DFT results

NbIr3 in P63/mmc, no. 194 | DFT-PBEsol | density of states within about 0.4 eV of the Fermi energy: 0.408 states/eV per atom
Ti6WIr5 in Cmmm, no. 65 | PBEsol+SOC (remark: doubtful: it includes the strain energy of another functional's geometry) | formation enthalpy: -0.74 eV per atom
SrCaNi2Sn2Ge4 in Aem2, no. 39, (2,2) superlattice | DFT-r2SCAN | volumetric mass density: 6.272 g/cm^3 | mean nearest-neighbour (NN) spacing: 2.592 Å | lattice parameter a: 12.63 Å | lattice parameter b: 6.336 Å | c: 10.23 Å | mean bond length at the Sr site for 17-fold coordination: 3.427 Å
LaYAl2O6 in P4/mmm, no. 123, (1,1) superlattice | DFT-HSE06 | median optical excitation energy: 11.05 eV
HfTiW4N2 in P4mm, 1 + 1 superlattice | MACE-MPA-0 (machine-learned potential) | bulk modulus B: 287 GPa
Hf2Sc4CuAu in Pmmm, no. 47, (1,1) superlattice | PET-OMat-S (machine-learned potential) | bulk modulus B: 81 GPa
CuAgP2N4 in I-4, no. 82, (1,1) superlattice | PET-OMat-S+D3(BJ) (machine-learned potential) | G_VRH: 76.98 GPa | isotropic Young's modulus in the Voigt–Reuss–Hill (VRH) scheme: 203.6 GPa | highest zone-center phonon frequency of the computed cell: 1026 cm-1 | Hill-averaged Poisson ratio: 0.323 | v_L (polycrystal): 7.090 km s⁻¹ | shear sound speed (polycrystalline): 3.628 km s⁻¹
Nb2CoIrSi2 in P-4m2, no. 115, (1,1) superlattice | DFT-r2SCAN (remark: doubtful: two programs disagree under PBEsol) | average electron effective mass: 0.23 mₑ
CaBiSbO4 in C2/m, no. 12, (2,2) superlattice | DFT-PBEsol (remark: doubtful) | directional harmonic mean hole mass ⟨1/m_h*⟩⁻¹: 2.866 mₑ
Sc3ZnN in Pm-3m, no. 221 | HISS | theoretical band-gap energy: 0.00 eV
CsRbZn2SbP in P3m1, 1 + 1 superlattice | DFT-PBEsol | average volume per atom: 30.3 Å³ per atom
KNaIn2As2 in P21/m, no. 11, (2,2) superlattice | DFT-PBEsol | average volume per atom: 28.6 Å³ per atom
CrC in P63/mmc, no. 194 | r2SCAN-L | theoretical band-gap energy: 0.00 eV
FrKAgAuTe2 in P3m1, 1 + 1 superlattice | DFT-HSE06 | theoretical band-gap energy: 0.25 eV
In2S in Cmcm | DFT-r2SCAN | density of states within about 0.4 eV of the Fermi energy: 0.215 states/eV per atom
zinc-blende SiGe | MACE-MPA-0 (machine-learned potential) | G_VRH: 42.90 GPa | isotropic Young's modulus in the Voigt–Reuss–Hill (VRH) scheme: 108.2 GPa | elastic stiffness coefficient c11: 115.4 GPa | elastic stiffness coefficient c12: 55.12 GPa | elastic stiffness coefficient c44: 54.34 GPa | Hill-averaged Poisson ratio: 0.260